Computed values

Crystal & Case & Theory & Remark & Result \\
\hline
α-cristobalite SiO2(101) with 4.9 OCH3 per nm² & - & r2SCAN ΔSCF on r2SCAN+rVV10 geometries & its lab check passed, but had no case like this & Si 2p3/2 core-electron binding energy (CEBE) in the slab interior at ~5 Å depth, referred to vacuum and anchored to one measured line 107.61 eV; O 1s core-electron binding energy (CEBE) in the slab interior at ~5 Å depth, referred to vacuum and anchored to one measured line 536.85 eV \\
OH- and H-passivated Si(100)-2×1 (one of each per dimer, OH lining one side of the row and H the other) & surface Si atom (bonded to O and 3 Si; 1.5 Å below the surface's top heavy atom; one of 4 alike) & PBEsol ΔSCF on r2SCAN+rVV10 geometries & - & binding energy Eb of the silicon 2p3/2 level with respect to the vacuum level on a scale anchored to one measured peak 104.59 eV; EB(Si 2p3/2) − EB(substrate Si 2p3/2) 0.88 eV \\
(0001) surface of β-Si3N4 with NH2 and NH coverages of 6.0 and 6.0 nm⁻² & Si atom (in C2H7NSi; bonded to H and N, and to 2 N of the surface) of the adsorbed product of the step N-H* + N-SiH(NMe2)2* → (N)2SiH(NMe2)* + HNMe2 (earlier: SiH(NMe2)3 binds at N-H and loses NMe2 as HNMe2), adsorbate coverage of 0.67 per nm² & PBEsol ΔSCF on r2SCAN+rVV10 geometries & its lab check passed, but had no case like this; the product may have lower forms & Si 2p3/2 core-electron binding energy (CEBE) from the adsorbate-free substrate's vacuum level on a scale anchored to one measured line 104.73 eV; EB(Si 2p3/2) − EB(substrate Si 2p3/2) 0.18 eV \\
bare, unpassivated NiSi(010) (space group No. 62, Pnma setting, b shortest) & surface Si atom (bonded to 4 Ni and Si, and to C of the adsorbate; level with the adsorbate-free surface's top heavy atom) beside intact adsorbed COS, adsorbate coverage of 0.89 per nm² & r2SCAN ΔSCF on r2SCAN+rVV10 geometries & its lab check passed, but had no case like this; the thin slab distorts; the surface is metastable, as it has a lower form & Si 2p3/2 BE (vs. EF, one-point calibration to experiment) 99.20 eV; EB(Si 2p3/2) − EB(substrate Si 2p3/2) -0.36 eV; Si 2p3/2 CLS in the initial-state approximation, relative to the substrate peak -0.43 eV; Si 2p3/2 final-state shift vs. the substrate line 0.07 eV \\
amorphous Al2O3 with 7.2 F atoms/nm² & Si atom (bonded to 3 C and Cl) of intact adsorbed SiMe3Cl, adsorbate coverage of 0.90 per nm² & PBEsol ΔSCF on r2SCAN+rVV10 geometries & its lab check passed, but had no case like this; one small patch, and a learned potential made the glass; the surface is metastable, as it has a lower form & Si 2p3/2 core-electron binding energy (CEBE) from the adsorbate-free substrate's vacuum level on a scale anchored to one measured line 107.57 eV \\
Ru(0001), with a quarter layer of O in hcp hollows (2×2) & Si atom (bonded to 3 H and N, and to Ru of the surface) of intact adsorbed SiH3(NiPr2), coverage 0.99 per nm² & r2SCAN ΔSCF on r2SCAN+rVV10 geometries & its lab check passed, but had no case like this; at best metastable, as a reacted form is lower & Si 2p3/2 BE (vs. EF, one-point calibration to experiment) 100.53 eV \\
bare AlN(10-10) & Si atom (bonded to H and 3 N) of intact adsorbed SiH(NMe2)3, coverage 1.08 per nm² & HSE06 ΔSCF on r2SCAN+rVV10 geometries & its lab check passed, but had no case like this; at best metastable, as a reacted form is lower & Si 2p3/2 core-electron binding energy (CEBE) from the adsorbate-free substrate's vacuum level on a scale anchored to one measured line 107.66 eV \\
surface-hydroxylated m-HfO2(-111) (2.3 OH_t and 2.3 OH_br per nm²) & Si atom (in C6H15O3Si; bonded to 3 O, and to 2 O of the surface) of the adsorbed product of the step O-H* + Si(OEt)4 → O-Si(OEt)3* + EtOH, adsorbate coverage of 0.76 per nm² & PBEsol ΔSCF on r2SCAN+rVV10 geometries & its lab check passed, but had no case like this; the product may have lower forms & Si 2p3/2 core-electron binding energy (CEBE) from the adsorbate-free substrate's vacuum level on a scale anchored to one measured line 106.94 eV \\
bare CoSi2(111), ending in a Si-Co-Si trilayer & surface Si atom (bonded to 4 Co; 2.9 Å below the surface's top heavy atom; one of 9 alike) & PBEsol ΔSCF on r2SCAN+rVV10 geometries & its lab check passed, but had no case like this & Si 2p3/2 BE (vs. EF, one-point calibration to experiment) 99.52 eV; EB(Si 2p3/2) − EB(substrate Si 2p3/2) -0.05 eV \\
amorphous InGaZnO4 with 6.9 OH per nm² & Si atom (in Cl4Si2; bonded to 3 Cl and Si) of the adsorbed product of the step O-H* + O-Si(SiCl3)Cl2* → (O)2Si(SiCl3)Cl* + HCl (earlier: Si2Cl6 binds at O-H and loses Cl as HCl; SiCl3 = trichlorosilyl), coverage 0.86 per nm² & r2SCAN ΔSCF on r2SCAN+rVV10 geometries & its lab check passed, but had no case like this; one small patch, and a learned potential made the glass; the surface is metastable, as it has a lower form; the product may have lower forms & Si 2p3/2 core-electron binding energy (CEBE) from the adsorbate-free substrate's vacuum level on a scale anchored to one measured line 107.81 eV \\
clean (001) face of TiSi2 in the C54 structure & surface Si atom (bonded to 2 Si and 4 Ti, and to 2 Si of the adsorbate; 0.1 Å above the adsorbate-free surface's top heavy atom) beside intact adsorbed Si2H6, adsorbate coverage of 0.64 per nm² & r2SCAN ΔSCF on r2SCAN+rVV10 geometries & its lab check passed, but had no case like this; the thin slab distorts; the surface is metastable, as it has a lower form; partly dissociated, with a bond stretched by over 18%; at best metastable, as a reacted form is lower & Si 2p3/2 BE (vs. EF, one-point calibration to experiment) 99.53 eV; EB(Si 2p3/2) − EB(substrate Si 2p3/2) 0.55 eV; Si 2p3/2 CLS in the initial-state approximation, relative to the substrate peak 0.48 eV; Si 2p3/2 final-state shift vs. the substrate line 0.07 eV \\